The etch step (*Si)2(*SiCl)SiCl + CF3(g) → (*Si)(*SiCl)SiCl(CF3) + *Si• (CF3• breaking the Si-Si back bond) on Cl-terminated Si(100)-(2×1) (one Cl per dimer atom) (A_cell = 1.18 nm²) was studied in r²SCAN+rVV10 (remark: so low a frequency is only rough), where its lower-bound value of the transition structure's imaginary frequency equals 159 1/cm.

Within PBEsol on r²SCAN geometries, Au on Ti's site at the top of the slip by 1/3[-12-10] on (10-10) in Ti (P63/mmc) (remark: not checked against measurements) is found to have an E_seg at the site nearest the fault plane, negative for binding of 0.023 eV and a minimum segregation energy among sites near the fault, negative if attractive of -0.203 eV.

The substitutional Al-Cl pair (both on Mo sites) in Mo (Im-3m) (supercell of 108 sites, pair distance 3.23 Å, ideal sites 3.15 Å apart, 2 shared host neighbours) was studied in r2SCAN, where its minimum Cl-Mo distance equals 2.49 Å and its Cl off-site displacement equals 0.46 Å.

Vacancy-mediated migration of aluminum in Ni3Si (Pm-3m) (replacing nickel, with a nickel-site vacancy as its partner) was studied in optB86b-vdW on r²SCAN geometries (remark: the same calculation in r2SCAN missed its lab check; an upper bound), where its Q at fixed vacancy concentration equals 0.86 eV.

Within HSE06, the Si_Hf–La_Hf center in HfSiO4 (I4_1/amd) (minimum-energy configuration at every charge state) (remark: the pair may not be bound; not checked against measurements) is found to have a relaxation volume in charge state -3 with the Fermi level at the valence band maximum of 29.5 Å3, a relaxation volume in charge state -3 with the Fermi level at the conduction band minimum of 17.6 Å3, a strain derivative of the defect formation energy, dE_f/dε, for biaxial tension in the (001) plane, q = -3, EF at the VBM of -549 meV/%, a strain sensitivity of the defect formation energy under [100] uniaxial tensile stress, signed minimum over orientations (q = -3, Fermi level at VBM) of -266 meV/% and a strain coefficient of the formation energy (tension positive) for uniaxial loading along [100] with free lateral relaxation, most positive over orientations, charge -3, Fermi level at EV of -257 meV/%.

Within harmonic transition-state theory on optB88-vdW//rev-vdW-DF2, dissociation of adsorbed SiH3CH3 into adsorbed CH3 and SiH3 on the Si-terminated (112) surface of tetragonal WSi2 carrying 4.0 N(CH3)2 per nm² (slab cell with a surface area of 1.24 nm²) (remark: the same calculation in rev-vdW-DF2 missed its lab check on clean surfaces' barriers; the barrier may be too low, as DFT didn't follow the whole path) is found to have a decadic logarithm of the forward rate coefficient in s⁻¹ at 200 °C of -5.9, a decadic logarithm of the forward rate coefficient in s⁻¹ at 300 °C of -2.6, a decadic logarithm of the forward rate coefficient in s⁻¹ at 400 °C of -0.3, a common logarithm of the rate constant of the back reaction in s⁻¹ per site, at 300 °C and unit coverages of -4.8 and a decadic logarithm of the reactive sticking coefficient at 300 °C in the absence of blocking by the layer of -14.5.

CH3NC(CH3)N* → CH3CNCH3* + N* on the Ni/Si-terminated NiSi(010) surface (lattice parameters b < a < c) was studied in rev-vdW-DF2, where its transition-state C–N bond length for the bond being broken equals 1.89 Å, its transition-state imaginary-mode wavenumber with immobile slab atoms, sign dropped equals 239 1/cm, its net atomic Bader charges summed over the adsorbate in the transition state equals -2.42 e and its ΔZPE‡ (forward) equals -0.06 eV.

Within RPBE, a regular Ge-Ge bond near the Ge(001)/GeO2 interface (nitrided GeO2) (1.1 Å into the Ge from interface 2, total charge 0, reaction: among the atoms of Ge-Ge + NH3, a step that breaks Ge-N, Ge-Ge and N-H and forms Ge-H, Ge-H, Ge-O and Ge-N) (remark: one path at one site in one model; an end point may not be fully relaxed; the path dips below its start; not checked against measurements) is found to have a reaction energy (negative = exothermic) of 0.80 eV.

CH3CH(CH3)OH* → CH3C(CH3)OH* + H* on Ir(111) precovered with 2.9 PF3/nm² (slab cell with a surface area of 1.03 nm²) was studied in harmonic transition-state theory on rev-vdW-DF2 (remark: this method missed its lab check on clean surfaces' barriers; may be too fast, as any rise to the separated fragments isn't counted), where its decadic logarithm of the forward rate coefficient in s⁻¹ at 200 °C equals 7.1, its decadic logarithm of the forward rate coefficient in s⁻¹ at 300 °C equals 8.3 and its decadic logarithm of the forward rate coefficient in s⁻¹ at 400 °C equals 9.1.

CH3CH(CH3)OH* → CH3CH(CH2)OH* + H* on Ru(0001) precovered with 1.3 hfac nm⁻² (1.59 nm² cell, hfac: hexafluoroacetylacetonate) was studied in harmonic transition-state theory on rev-vdW-DF2 (remark: this method missed its lab check on clean surfaces' barriers; any barrier to entering the layer is left out; may be too fast, as any rise to the separated fragments isn't counted), where its decadic logarithm of the reactive sticking coefficient at 300 °C in the absence of blocking by the layer equals 0.0.

The band of the antisymmetric deformation of CH3 bonded to Si (the higher in wavenumber of 2 such; one mode per cell) at the reacting site after the step SiMe3Cl → SiMe3* + Cl* on adsorbate-free α-Al2O3(0001) (1.4 nm² per periodic cell) was studied in PBEsol (remark: such values missed their lab check in r2SCAN+rVV10; other bonds also changed, which the equation doesn't show; the product may have lower forms), where its band position (harmonic approximation) equals 1440 1/cm.

Within HSE06 ΔSCF, a Si atom (bonded to 3 Si at 2.34 to 2.35 Å and 1 Ge at 2.38 Å; 4.6 Å from the defect's centre; 7.7 Å into the Si0.5Ge0.5 from the other interface) at interstitial H (charge -1; 7.9 Å into the Si0.5Ge0.5 from the interface) in a stack of pseudomorphic Si0.5Ge0.5 layer on the Si(001) substrate (remark: atoms' shifts narrowly missed their lab check; one small model of the interface; the frozen core made Si's shifts 12% too large in test molecules) is found to have a XPS binding-energy shift of Si 2p from the same atom's defect-free value of -0.21 eV.